Simulation summary

Q: What does r2SCAN+rVV10 give for HfO2:Al (Pca2₁, 6.25% cation-site substitution, 1.56% of O sites vacant for charge balance) ((111)-oriented film at -1% epitaxial strain, biaxial, one Hf30Al2O63 special quasirandom structure, uniform switching in which polar layers become spacers and vice versa) (remark: not checked against measurements; another path to the same state is lower)?
A: The switching barrier is 55.1 meV per formula unit.

Task: estimate the r2SCAN ΔSCF on r2SCAN+rVV10 geometries result for a surface O atom (bonded to 2 Al, and to Si of the adsorbate; 0.4 Å above the adsorbate-free surface's top heavy atom) beside reacted SiMe3(OMe) (split into C3H9OSi (on Al and O) and CH3 (on Al)) on Al2O3(0001) (α phase, clean surface) (adsorbed at an areal density of 0.73/nm²) (remark: its lab check passed, but had no case like this; other products may be lower).
Answer: core-level O 1s binding energy (from the vacuum level of the adsorbate-free surface, calibrated to one measured line) 536.69 eV, core-level O 1s binding-energy shift (relative to the substrate's own line) 1.35 eV, initial-state part of the O 1s shift (relative to the substrate's own line) 1.33 eV and final-state (screening) part of the O 1s shift (relative to the substrate's own line) 0.02 eV

Q: What does r2SCAN+rVV10 give for one H2 molecule in amorphous silicon oxycarbide with 9% C and no H (modelled as Si42C10O64) (at one cell's lowest site, centred 2.94 Å from the nearest atom of the undisturbed glass, closest contact H to O 2.59 Å, at rest) (remark: the glass is a bond-switching model)?
A: The Bader charge of the molecule is 0.00 e, the bond length in the molecule is 0.747 Å, the largest displacement of an atom of the glass is 0.01 Å and the strain energy of the glass is 0.00 eV.

Q: What does ωB97M-V//ωB97X-D3(BJ) give for loss of PF3⁺ from gaseous Ir(PF3)4⁺ to leave neutral Ir(PF3)3 (remark: not checked against measurements)?
A: The dissociation energy at 0 K is 6.18 eV.

Task: estimate the LAK result for Ti replacing Si in the Ru(0001) / a-SiO2 / Ru(0001) stack with 1.1 O atoms per nm² in excess (z = 2.6 Å from the electrode's outer plane, interface 1, 4 O coordination, 10.5×10¹³ cm⁻²) (remark: one site in one model; another form of the defect shifts it differently; only its sign was checked against measurements).
Answer: shift of the electron barrier (positive if the effective work function rises) 0.24 eV

Task: estimate the LAK result for interstitial O in a stack of orthorhombic Hf0.5Zr0.5O2 between W(001) electrodes with 6.0 more O per nm² (3.0 Å deep in the electrode from interface 1, areal density 7.5×10¹³ cm⁻²) (remark: one site in one model; includes a wider rearrangement of the stack; only its sign was checked against measurements).
Answer: shift of the electron barrier (positive if the effective work function rises) -0.02 eV

Task: estimate the r²SCAN result for an O atom (bonded to 3 In and 1 Ga; 3.69 Å from the defect) at interstitial H (charge +1; as a hydroxyl; nearest metals Ga at 2.5 Å, In at 2.6 Å, In at 2.7 Å, In at 2.9 Å and Ga at 2.9 Å) in non-crystalline InGaZnO4 (remark: such values missed their lab check; a learned potential made the glass; includes a lasting rearrangement of the glass).
Answer: quadrupole coupling C_Q of ¹⁷O 2.68 MHz and field-gradient asymmetry η 0.84

Q: What does PBEsol give for the band of the umbrella of SiH3 bonded to Si (one mode per cell) at the reacting site after the step SiH4(g) → SiH3* + H* (at the two atoms of one dimer (bare Si and bare Si)) on bare silicon (001) surface with a 2×1 reconstruction (simulation cell of 2.4 nm²) (remark: not checked against measurements; the product may have lower forms)?
A: The infrared intensity (per cell, field normal to the surface) is 110 km/mol.